Calculations on MoRu2 (C2/m) with r2SCAN yield a lattice constant a of 9.967 Å, a lattice constant b of 2.728 Å, a lattice constant c of 6.459 Å, a density of 11.62 g/cm³, a mean distance to the nearest neighbour of 2.627 Å and a β of the conventional cell of 104.0 °.